PET-MAD-S 1.6 (machine-learned potential) run on rhombohedral Cd1 S3 Se1 Zn3 in R3m finished: atomic volume = 21.8 Å³ per atom
HSEsol run on triclinic In4 Pd1 Pt7 in P-1 finished: atomic volume = 16.2 Å³ per atom